Simulation summary

HSE06 gives Al in place of Si at the interface of ZrSi2(010) on Si(001) (1.69×10¹⁴ per cm²) (remark: an idealized interface; the same calculation in r2SCAN failed its lab check) an electron SBH of 0.42 eV and a p-type Schottky barrier height of 0.73 eV.

r2SCAN with hybrid band edges gives amorphous Hf₀.₆Ta₀.₄O₂.₂/4H-SiC (remark: a learned potential made the glass; this method failed a lab check: barrier for electrons) a conduction band discontinuity (Hf₀.₆Ta₀.₄O₂.₂ minus 4H-SiC) of 0.605 eV.

r2SCAN+rVV10 with HSE06 band edges predicts that hexagonal YGa₂(112̄0)/cubic CsCl(110) (remark: this method failed a lab check: a barrier's change between two metals on one substrate) has an n-type barrier height of 2.19 eV and a p-type barrier height of 4.40 eV.

r2SCAN with HSE06 band edges gives TiS on AlAs(001) (remark: this method failed its lab check) an n-type barrier height of 1.01 eV and a p-type barrier height of 0.99 eV.

r2SCAN with HSE06 band edges predicts that the Si(001)/TiSb₂ interface (remark: this method failed its lab check) has an n-type barrier height of 0.47 eV and a p-type barrier height of 0.65 eV.

r2SCAN with HSE06 band edges predicts that Hf2Cu on GaSb(001) (remark: this method failed its lab check) has an n-type barrier height of 0.35 eV and a p-type barrier height of 0.18 eV.

r2SCAN+rVV10 with HSE06 band edges predicts that TiSi₂(021) (Cmcm)/hexagonal MgTe(101̄0) (remark: this method failed a lab check: a barrier's change between two metals on one substrate) has an n-type barrier height of 1.49 eV and a p-type barrier height of 1.62 eV.

r2SCAN with HSE06 band edges gives the InAlP₂(001)/NbO interface (remark: this method failed its lab check) an n-type barrier height of 1.19 eV and a p-type barrier height of 1.05 eV.

r2SCAN with HSE06 band edges gives the GaAs(110)/NbPt₂ interface (remark: this method failed its lab check) an n-type barrier height of 0.66 eV and a p-type barrier height of 0.56 eV.

r2SCAN+rVV10 with HSE06 band edges predicts that I4/m Zr5Te4(110) on R3m InGaZnO4(11-20) (remark: this method failed a lab check: a barrier's change between two metals on one substrate) has an n-type barrier height of -0.17 eV and a p-type barrier height of 3.16 eV.

r2SCAN with HSE06 band edges predicts that the InGaP₂(001)/TiB₂ interface (remark: this method failed a lab check: a barrier's change between two contacts on one III–V crystal; this method failed a lab check: a barrier's change between two nitrides or other such compounds on Si or Ge) has an n-type barrier height of 0.73 eV and a p-type barrier height of 1.00 eV.

HSE06 predicts that NiSi(010)/Si(001) junction with W replacing Ni at the interface (1.69×10¹⁴ per cm²) (remark: an idealized interface; the same calculation in r2SCAN failed its lab check) has an electron SBH of 0.76 eV and a p-type Schottky barrier height of 0.39 eV.